Computed values

Ni6MoHf [Pmm2] was studied in r2SCAN meta-GGA, where its shear modulus equals 80 GPa and its Young's modulus equals 214 GPa.
Within r²SCAN+U, WLaBO6 [P2_1] is found to have a shear modulus of 40 GPa and a Young's modulus of 107 GPa.